Calculated properties

Ti2VCo3 [P-3m1] was studied in r2SCAN, where its magnetisation equals 0.61 T and its spin polarisation at Fermi level equals 80 %.
Within r2SCAN+rVV10, Y4AuTe2Se [No. 10] is found to have an electrons per atom (filled shells, Te 5p) of 4.6, a band centre from the Fermi level (filled shells, Te 5p) of -4.02 eV, an electrons per atom (filled shells, Se 4p) of 4.6 and a band centre from the Fermi level (filled shells, Se 4p) of -4.79 eV.
Within r2SCAN+rVV10, TlAuPSe2S [No. 12] is found to have a field gradient Vzz (Tl) of -5.18 ×10²¹ V/m², a field gradient's asymmetry (Tl) of 0.65, a field gradient Vzz (P) of -1.55 ×10²¹ V/m², a field gradient's asymmetry (P) of 0.27, a field gradient Vzz (Se) of 39.3 ×10²¹ V/m² and a field gradient's asymmetry (Se) of 0.97.
Within r2SCAN, Sr3Rh4Zn4 [No. 217] is found to have a mean Bader basin volume (Sr) of 20.0 Å³, a mean Bader basin volume (Rh) of 22.7 Å³ and a mean Bader basin volume (Zn) of 20.2 Å³.
K2LiInBi2 [No. 72] was studied in HSE06, where its calculated band gap equals 0.7 eV.
Ti4MnFe [No. 123] was studied in r2SCAN, where its mean interband ε2 from 800 to 2500 nm equals 34.
AgMnCl3 [No. 148] was studied in HSE06, where its calculated band gap equals 4.0 eV.
Within r2SCAN, CaNiCuGe2 [No. 119] is found to have an electrons per atom (filled shells, Ni 3d) of 8.9, a band centre from the Fermi level (filled shells, Ni 3d) of -1.88 eV, an electrons per atom (filled shells, Cu 3d) of 9.7, a band centre from the Fermi level (filled shells, Cu 3d) of -3.59 eV, an electrons per atom (filled shells, Ge 4s) of 1.5 and a band centre from the Fermi level (filled shells, Ge 4s) of -9.00 eV.
Hf2GeAs [No. 123] was studied in r2SCAN, where its mean Bader basin volume (Hf) equals 14.4 Å³, its mean Bader basin volume (Ge) equals 25.0 Å³ and its mean Bader basin volume (As) equals 25.2 Å³.
Within r2SCAN+rVV10, Rb2CuAlP2 [No. 72] is found to have a band centre from the valence band top (filled shells, P 3p) of -2.75 eV.
ScPd4Pt [Cmmm] was studied in r2SCAN, where its shear modulus equals 60.7 GPa, its Young's modulus equals 164 GPa, its Poisson ratio equals 0.35, its density equals 11.9 g/cm³, its hydrostatic bulk modulus equals 178 GPa and its universal anisotropy index equals 1.4.
Within HSE06, Cs2SiAs2 [Ibam] is found to have a calculated least direct gap of 2.23 eV and a calculated band gap with spin-orbit coupling of 1.78 eV.